We ran optB88-vdW//r2SCAN+rVV10 on the reaction O-[C3H9Si]* + MoO2Cl2 → O-MoOCl2(O[C3H9Si])* at a full inhibitor layer of (dimethylamino)trimethylsilane (bound by SiMe3(NMe2) + H* → SiC3H9* + C2H7N; 3.1 per nm²), less one molecule per cell, on hydroxylated monoclinic HfO₂(1̄11) surface with 2.3 terminal and 2.3 bridging OH groups per nm² (slab cell with a surface area of 1.31 nm²) (remark: not checked against measurements; a higher saddle may lie on the way; the reference layer relaxed to a lower form) and found that its transition-state energy (relative to the separated reactants) is -1.07 eV and its activation barrier (from the adsorbed state) is 0.74 eV.
We ran optB88-vdW//r2SCAN+rVV10 on the reaction Ru(tmm)(CO)3 → Ru(tmm)(CO)2* + CO* (Ru(tmm)(CO)3 = tricarbonyl(trimethylenemethane)ruthenium) at a full inhibitor layer of 1-octanethiol (bound by OctSH → C8H17S* + ½ H2; 5.6 per nm²), less one molecule per cell, on bare TiN(100) (1.78 nm² cell) (remark: not checked against measurements; the reference layer relaxed to a lower form) and found that its reaction energy (from the separated reactants to the adsorbed products) is 1.43 eV.
When the reaction O-H* + HfCl4 → O-HfCl3* + HCl at a full inhibitor layer of (dimethylamino)dimethyl(octyl)silane (bound by SiMe2(nOct)(NMe2) + H* → SiC10H23* + C2H7N; 2.8 per nm²), less one molecule per cell, on amorphous SiO₂ with 4.1×10¹⁴ OH/cm² (in-plane cell area 1.45 nm², pressure of the gas 10 Pa) is calculated with transition-state theory on optB88-vdW//r2SCAN+rVV10 (remark: not checked against measurements; an unconfirmed saddle; one patch of a glass that a learned potential made; the reference layer relaxed to a lower form; the separated products may be too high; the slab has a lower form; with estimated vibrations), the log10 of the net rate per site in s⁻¹, ignoring competing reactions (150 °C) is 1.7, the log10 of the net rate per site in s⁻¹, ignoring competing reactions (250 °C) is 1.3 and the log10 of the net rate per site in s⁻¹, ignoring competing reactions (350 °C) is 1.0.
When the reaction Si-H* + MoCl5 → Si-Cl* + MoHCl4 on Si(100)-(2×1), with one NH2 and one H on each dimer, and every NH2 on the same side of the row (1.18 nm² cell) is calculated with r2SCAN+rVV10 (remark: this method missed its lab check on barriers; includes a rearrangement of the surface; the adsorbed molecule has a nearly broken bond), the activation barrier (from the adsorbed state) is 1.73 eV.